Calculated properties

We ran r2SCAN+rVV10 on a neutral missing Se atom (V$_{Se}$) (site 1 of 5) in trigonal Pt$_{3}$ZrSe$_{5}$Te$_{3}$ (P3m1) (36-atom simulation cell, with respect to the elemental phases) and found that its energy of formation is 2.03 eV.

We ran DFT (PBEsol) on neutral Ti on the Al site (Ti$_{Al}$) in tetragonal Al$_{2}$Ru$_{3}$Ti (P4/mmm) (24-atom simulation cell, with respect to the elemental phases) and found that its energy of formation is -0.49 eV.

When a neutral missing W atom (V$_{W}$) in 2H-tungsten ditelluride (tellurium-rich, 24 atoms/cell) is calculated with rev-vdW-DF2, the energy of formation is 2.22 eV.

When a neutral missing Li atom (V$_{Li}$) in double perovskite AlLiK$_{2}$H$_{6}$ (40-atom simulation cell, with respect to the elemental phases) is calculated with DFT (PBEsol), the energy of formation is 2.70 eV.

When a neutral missing Rh atom (V$_{Rh}$) (12-fold site) in hexagonal Sn$_{3}$Rh$_{9}$Y$_{3}$Si$_{2}$ (P-62m) (34-atom simulation cell, with respect to the elemental phases) is calculated with r2SCAN+D3(BJ), the energy of formation is 2.45 eV.

When neutral Pt on the Sc site (Pt$_{Sc}$) in tetragonal Pt$_{9}$CrSc$_{2}$ (P4/mmm) (24-atom simulation cell, with respect to the elemental phases) is calculated with DFT (PBEsol), the energy of formation is 4.29 eV.

When neutral Fe on the Sn site (Fe$_{Sn}$) in tetragonal Sn$_{2}$Pd$_{9}$Fe (P4/mmm) (24-atom simulation cell, with respect to the elemental phases) is calculated with DFT (PBEsol), the energy of formation is 2.04 eV.

When a neutral missing Al atom (V$_{Al}$) (site 2 of 4) in rhombohedral Al$_{8}$NbHf$_{3}$ (R3m) (48-atom simulation cell, with respect to the elemental phases) is calculated with r2SCAN+SOC (remark: doubtful: it includes the strain energy of another functional's geometry), the energy of formation is 1.10 eV.

We ran r2SCAN+SOC on a neutral missing Pt atom (V$_{Pt}$) (site 2 of 5) in monoclinic Pt$_{8}$Y$_{2}$P (Cm) (33-atom simulation cell, with respect to the elemental phases) (remark: doubtful: it includes the strain energy of another functional's geometry) and found that its energy of formation is 1.88 eV.

When neutral As on the In site (As$_{In}$) (site 1 of 4) in rhombohedral GaIn$_{4}$AsSb$_{4}$ (R3m) (30-atom simulation cell, with respect to the elemental phases) is calculated with PET-MAD-S 1.6 (machine-learned potential), the energy of formation is 1.42 eV.

When neutral Mg on the Au site (Mg$_{Au}$) in tetragonal Cu$_{2}$AuMg (P4/mmm) (32-atom simulation cell, with respect to the elemental phases) is calculated with DFT (PBEsol), the energy of formation is 0.88 eV.

We ran AM05 on a neutral missing Ru atom (V$_{Ru}$) in tetragonal In$_{2}$Ru (P4/mmm) (indium-rich, 24 atoms/cell) (remark: doubtful: it includes the strain energy of another functional's geometry) and found that its energy of formation is 0.33 eV.

We ran PET-OMat-S (machine-learned potential) on a neutral missing Al atom (V$_{Al}$) in orthorhombic AlIrLa (Pnma) (24-atom simulation cell, with respect to the elemental phases) and found that its energy of formation is 1.96 eV.

When neutral Cu on the Pd site (Cu$_{Pd}$) (site 2 of 4) in tetragonal CuPd$_{9}$Zr$_{2}$ (P4/mmm) (24-atom simulation cell, with respect to the elemental phases) is calculated with DFT (PBEsol), the energy of formation is 0.64 eV.

When a neutral missing Se atom (V$_{Se}$) (site 3 of 7) in trigonal Sn$_{2}$Ti$_{2}$SSe$_{7}$ (P3m1) (36-atom simulation cell, with respect to the elemental phases) is calculated with HSE06+D3(BJ) (remark: doubtful: it includes the strain energy of another functional's geometry), the energy of formation is 1.70 eV.

When a neutral missing Se atom (V$_{Se}$) (next to 2 Ca and 4 La) in tetragonal LaCa$_{4}$Se$_{5}$ (I4/mmm) (30-atom simulation cell, with respect to the elemental phases) is calculated with hybrid DFT (HSE06) (remark: doubtful: it includes the strain energy of another functional's geometry), the energy of formation is 5.04 eV.